First-principles data

At the DFT (PBE) level, a sheet of HfSeTe (P3m1) (1 layer) (remark: doubtful: it includes the strain energy of another functional's geometry) shows a cleaving energy of -0.1 J/m2.
According to r²SCAN+D3(BJ)-ATM, the (110) surface plane of chalcopyrite CdGeAs2 (slab thickness = 4.2 Å) has a calculated direct gap Eg,dir of 1.196 eV. Measurements on bulk CdGeAs2 (I-42d) find a band gap of 0.53 eV.
At the DFT (PBEsol) level, the (11-20) surface plane of Zn2SSe (P3m1, #156) (slab thickness = 3.9 Å) shows an E_vac − E_VBM of 6.2 eV.
At the HSE06 hybrid DFT level, the (11-20) surface plane of Al4P2AsSb (R3m, #160) (slab thickness = 10.1 Å) shows a calculated direct gap Eg,dir of 1.469 eV.